| Formula | System | Theory | Remark | Result |
|---|---|---|---|---|
| the aqueous cleavage of the Si-O bond of Si(OH)3-OB(OH)2 (a cluster model of borosilicate glass) by HO2⁻ (keeping its O-O bond) | 3 further explicit waters, etchant at 1 mol/L, associative path | r2SCAN-D4/SMD//B3LYP-D4 | this method missed its lab check; the change with temperature is unreliable | log10 of the per-bond transition state theory rate in s⁻¹ at 80 °C in 1 M etchant 4.4 |
| Si$_3$H$_8$(ads) → SiH$_3$SiH$_2$(ads) + SiH$_3$(ads) on Si-terminated WSi$_2$(112) (tetragonal phase) precovered with 9.6×10¹⁴ CO per cm² | 1.24 nm² cell | harmonic transition-state theory on optB88-vdW//rev-vdW-DF2 | the same calculation in rev-vdW-DF2 missed its lab check on clean surfaces' barriers; the layer has a lower arrangement that the search missed; the surface itself rearranges; counts from the reactant's rearranged layer; the search may have missed a lower arrangement of the layer; may include a further rebuilding of the surface; the layer is metastable; a lower path may have been missed; no saddle, and the path may rise further | log10 of the reactive sticking coefficient at 300 °C, neglecting site blocking by the layer -22.5 |
| initially bare Si(100), with buckled dimers (p(2×2)), then modified (added HBr: 5.1 per nm²) | recoil ejection of H from the surface, kick along the outward normal to the H atom, which has 1 H-Si bond to the surface and lies 1.07 Å below the highest atom, 1.18 nm² cell at 0 K, one trajectory after a recoil of 3.932 eV | r2SCAN molecular dynamics | - | PE gain (t = 84.98 fs) 3.66 eV; PE gain (t = 96.96 fs) 3.63 eV |
| the aqueous cleavage of the Si-O bond of Si(OH)2-O in the ring Si(OH)2O(SiH2O)2 (a cluster model of strained SiO2) by water (helped by NH3) | 3 further explicit waters, etchant at 1 mol/L, an alternative to the lowest path found, associative path | PBE0-D3(BJ)/SMD//B3LYP-D4 | this method missed its lab check | overall free-energy barrier ΔG‡ (25 °C, largest climb from the reactants or any earlier minimum) 54.1 kJ mol⁻¹ |
| 4H-SiC (P63mc) with S on 6.25% of the C sites (3.0×10²¹ cm⁻³) | periodic array of neutral dopants, site beside 4 Si (hexagonal), at the undoped r2SCAN lattice, site symmetry 3m, no spin-orbit coupling | TASK on r2SCAN geometries | not checked against measurements; the structure may be peculiar to so small a cell; another form is close in energy, and other methods may prefer it | doping-induced valence band edge shift (aligned at the host cores) -0.104 eV; retained spectral weight at the valence band maximum (VBM) 97 %; sulfur character of the valence band edge 12 % |
| a-InZnO (In:Zn = 1:1) | In atom (neighbours O at 2.04, 2.08, 2.09 and 2.16 Å; nearest metal Zn at 3.06 Å; 2.76 Å from the defect) at interstitial H (charge +1; as a hydroxyl; nearest metals In at 2.6 Å, In at 2.6 Å, In at 2.8 Å, Zn at 2.9 Å and Zn at 3.1 Å) | LAK ΔSCF on r2SCAN geometries | not checked against measurements; a learned potential made the glass; without the cell's charged background, about 0.2 eV higher per unit of positive charge | In 3d core-level shift (CLS) from the mean In binding energy in the pristine film 0.47 eV |
| magnesium oxide (MgO) | nitrogen substitutional on oxygen adjacent to an aluminum substitutional on magnesium, in its lowest form at each charge | HSE06 hybrid DFT | not checked against measurements | minimum principal component of the elastic dipole tensor for q = 0 (positive = expansive) -1.5 eV; intermediate eigenvalue of the elastic dipole tensor in charge state 0 (positive for lattice expansion) -0.9 eV; maximum eigenvalue of the elastic dipole tensor P$_{ij}$ for q = 0 (positive = expansive) -0.9 eV |
| shorted metal-ferroelectric-metal structure of Pca2_1 Hf$_{0.5}$Zr$_{0.5}$O$_2$(001) with Ti-terminated TiN(111) as top and bottom electrodes | 8 cation planes thick, ordered alloy, rock-salt TiN strained to fit the film, abrupt single-domain model, polarization counted from cubic fluorite, with W in place of the metal of the electrode's first plane at its top interface, at the bottom electrode | TASK on r2SCAN+rVV10 geometries | the same calculation in r2SCAN+rVV10 missed its lab check; includes any change in the interface's bonding | Δφ$_{Bn}$ on switching P from pointing toward the electrode to pointing away from it 0.71 eV |